Q: What does HSE06 give for the (100) Rb₄OBr₂ surface [I4/mmm] (film 10.8 angstroms in thickness)?
A: The surface energy is 0.1 J/m².

Task: estimate the HSEsol result for the (112̄0) Pd₂AsTe surface [P6̄m2] (film 4.0 angstroms in thickness) (remark: doubtful: it includes the strain energy of another functional's geometry).
Answer: surface energy 0.5 J/m²

Q: What does PBEsol give for the (11-20) surface of Sc4Ru2PdGa [R-3m] (11.4 Å film)?
A: The surface energy is 1.6 J/m².

Task: estimate the MACE-MPA-0 (machine-learned potential) result for the (100) CaNi₄Sn₆ surface [I4̄2m] (film 10.1 angstroms in thickness).
Answer: surface energy 0.8 J/m²

Q: What does WC give for the (100) ordered PbS₀.₂₅Se₀.₇₅ surface [P2₁/m] (film 8.6 angstroms in thickness) (remark: doubtful: it includes the strain energy of another functional's geometry)?
A: The surface energy is 0.3 J/m².

Task: estimate the PBEsol result for the (112̄0) Zr₂WVC₄ surface [R3m] (film 6.3 angstroms in thickness).
Answer: surface energy 3.0 J/m²

Q: What does SevenNet-l3i5 (machine-learned potential) give for the (110) V₈Ir surface [I4/mmm] (film 12.6 angstroms in thickness)?
A: The surface energy is 2.4 J/m².

Q: What does PBEsol give for the (110) V₉Mo₂ surface [C2/m] (film 11.9 angstroms in thickness)?
A: The surface energy is 3.1 J/m².

Task: estimate the MACE-MPA-0 (machine-learned potential) result for the (110) Ni₃ZnAl₂ surface [P4/mmm] (film 6.1 angstroms in thickness).
Answer: surface energy 1.5 J/m²

Q: What does HSE06 give for the (010) YWN₃ surface [Pmc2₁] (film 11.8 angstroms in thickness)?
A: The surface energy is 1.0 J/m².

Task: estimate the LDA result for the (010) Ca₂Ir₂InSn₃ surface [Cm] (film 10.8 angstroms in thickness) (remark: doubtful: it includes the strain energy of another functional's geometry).
Answer: surface energy 1.4 J/m²

Q: What does r2SCAN give for the (110) YLuS₃ surface [Cmcm] (film 14.3 angstroms in thickness)?
A: The surface energy is 1.1 J/m².

Q: What does PBEsol give for the (101̄0) Cu₇Zn₂ surface [P6̄2m] (film 12.0 angstroms in thickness)?
A: The surface energy is 1.5 J/m².

Task: estimate the r2SCAN+SOC result for the (010) Rh₃CuZn₂ surface [Cmmm] (film 18.9 angstroms in thickness) (remark: doubtful: it includes the strain energy of another functional's geometry).
Answer: surface energy 1.9 J/m²

Q: What does PBEsol give for the (110) RuCuAl₃ surface [I4mm] (film 6.6 angstroms in thickness)?
A: The surface energy is 1.4 J/m².

Q: What does r2SCAN give for the (010) surface of La2C2O [C2/c] (8.6 Å film)?
A: The surface energy is 0.8 J/m².